We ran DFT (r2SCAN) on the (30-1) surface plane of monoclinic intermetallic ScZr4Os5 (C2/m) and found that its electron work function is 4.34 eV.

We ran DFT (r2SCAN) on rhombohedral SrW6Br6Cl8 (R-3) and found that its G is 4 GPa and its E is 10 GPa.

We ran hybrid DFT (HSE06) on monoclinic cadmium titanium oxide CdTi3O7 (Cc) and found that its ε_inf is 5.23, its frequency of the lowest-lying optic mode at the zone centre is 72 cm-1 and its highest zone-centre phonon wavenumber with the longitudinal-optical (LO) correction is 899 cm-1.

We ran DFT (r2SCAN) on Ba3Au2Al2O5 (I213) and found that its density is 6.61 g/cm3, its decomposition energy (negative if stable) is 79 meV atom⁻¹ and its atomisation energy per atom is 5.41 eV per atom.

When Fe3Al4Si (P4/mmm) is calculated with DFT (r2SCAN), the incompressibility is 150 GPa.

We ran a learned potential, on a structure that the potential relaxed and DFT didn't on Mg2Ga2C5N10 (P-1) and found that its volume of the MLFF-optimized structure without DFT optimization is 11.05 Å3/atom, its MLIP formation energy (MLIP-relaxed structure, no DFT relaxation) is -0.263 eV per atom and its ML-potential decomposition energy (negative if stable, structure relaxed by the potential and not by DFT) is 177 meV atom⁻¹.

When hexagonal Re3ON (P6_3mc) is calculated with DFT (r2SCAN), the net magnetization is 0.00 μ_B/atom.

When hexagonal aluminum tungsten oxide Al2WO6 (P6/mcc) is calculated with r²SCAN0, the static εr is 6.0.

When LiSc2HfO2N2 (R-3m) is calculated with r²SCAN+rVV10, the density is 6.47 g/cm3, the decomposition energy (negative if stable) is 45 meV atom⁻¹, the atomisation energy per atom is 6.70 eV per atom and the electronic density of states at the Fermi level N(EF) is 0.11 per eV per atom.

We ran DFT (r2SCAN) on HfTiC2 (R-3m) and found that its density is 9.16 g/cm3, its decomposition energy (negative if stable) is 48 meV atom⁻¹, its atomisation energy per atom is 7.57 eV per atom and its electronic density of states at the Fermi level N(EF) is 0.12 per eV per atom.

When tetragonal molybdenum silicide Mo2Si (I4/mcm) is calculated with DFT (r2SCAN), the ΔHf is -0.32 eV per atom.

We ran r²SCAN+rVV10 with independent particles and HSE06's gap, at long wavelengths on rhombohedral Dy9H11S8 (R-3m) and found that its IPA birefringence Δn(0) in the static limit is 0.106 and its independent-particle refractive index in the long-wavelength limit is 2.58.